Simulation summary

According to r2SCAN+SOC, holes in KYO2 (#166) has a thermopower at 300 K for a doping level of 1e+18 cm⁻³ of 725 μV/K, a thermopower at 300 K for a doping level of 1e+19 cm⁻³ of 528 μV/K, a thermopower at 300 K for a doping level of 1e+20 cm⁻³ of 341 μV/K and a thermopower at 300 K for a doping level of 1e+21 cm⁻³ of 185 μV/K.
According to r2SCAN and r2SCAN+rVV10, Ba6PdSe5 (#12) has an ε(0) of 13.
According to r2SCAN+U+rVV10, scacchite (MnCl2) (R-3m) has a u_rms,∥c(Mn, 298 K) of 0.165 Å, an rms vibrational amplitude of manganese in a direction perpendicular to c at 298 K of 0.110 Å, a u_rms,∥c(Cl, 298 K) of 0.134 Å and an rms vibrational amplitude of chlorine in a direction perpendicular to c at 298 K of 0.121 Å.
At the r2SCAN and r2SCAN+rVV10 level, ZnInGaTe2Se2 (#1) shows a highest longitudinal-optic (LO) polar mode frequency of 248 cm-1.
At the r2SCAN+rVV10 level, Ba2NiZrS5 (#36) shows an RMS atomic displacement (Zr, a axis, 298 K) of 0.096 Å, a Zr rms displacement from equilibrium along b, ⟨u_b²⟩^(1/2), at 298 K of 0.098 Å, a u_rms,∥c(Zr, 298 K) of 0.110 Å, an RMS atomic displacement (S, a axis, 298 K) of 0.094 Å, a S rms displacement from equilibrium along b, ⟨u_b²⟩^(1/2), at 298 K of 0.104 Å and a u_rms,∥c(S, 298 K) of 0.118 Å.
According to DFT (r2SCAN), the Si 2p core level of α'-Sr2SiO4 (Pnma) (reference: silicon, in space group 227) has a core-level-to-VBM binding energy difference of 98.69 eV, a chemical shift of the core level of -0.10 eV, an initial-state component of the XPS chemical shift of -2.25 eV and a core-level shift due to final-state effects of 2.15 eV.
According to hybrid DFT (HSE06), CsAgCl2 (#63) has an optical dielectric constant of 3.08, a real part of the refractive index of 1.75, a birefringence Δn of 0.022, a below-bandgap Fresnel reflectance of 0.075 and an electronic polarizability of 11.3 Å³ per formula unit.
At the r2SCAN+rVV10 level, BaAgAs (#194) shows a (s11 + s12) at T = 0 K of 7.57 1/TPa, an elastic compliance S13 at 0 K of -2.97 1/TPa and an elastic compliance S33 at 0 K of 16.4 1/TPa.
At the HSE06+SOC level, n-type carriers in monoclinic barium magnesium disilicate shows a max. power factor/τ (T = 300 K) of 2.8 ×10¹⁰ W/(m K² s), a max. power factor/τ (T = 600 K) of 7.4 ×10¹⁰ W/(m K² s) and a max. power factor/τ (T = 900 K) of 13 ×10¹⁰ W/(m K² s).
According to r2SCAN+U, CoSn2O5 (#63) has a lattice vibrational free energy at 50 K of 67 meV per atom, a lattice vibrational free energy at 100 K of 65 meV per atom, a lattice vibrational free energy at 200 K of 56 meV per atom, a lattice vibrational free energy at 298 K of 40 meV per atom, a lattice vibrational free energy at 600 K of -47 meV per atom and a lattice vibrational free energy at 1000 K of -216 meV per atom.
According to r2SCAN+SOC, holes in Sr3CaHf4O12 (Pm) has a thermopower at 600 K for a doping level of 1e+18 cm⁻³ of 832 μV/K, a thermopower at 600 K for a doping level of 1e+19 cm⁻³ of 634 μV/K, a thermopower at 600 K for a doping level of 1e+20 cm⁻³ of 437 μV/K and a thermopower at 600 K for a doping level of 1e+21 cm⁻³ of 247 μV/K.
According to DFT (r2SCAN), Na2UO4 (Pbam) has a maximum phonon frequency of 795 cm-1, a frequency of the highest longitudinal optical (LO) mode at the Γ point of 795 cm-1, an average phonon wavenumber of 295 cm-1, a θ_D (from mean phonon frequency) of 565 K, a largest phonon band gap of 41 cm-1 and a zero-point vibrational energy (ZPVE) of 54.8 meV per atom.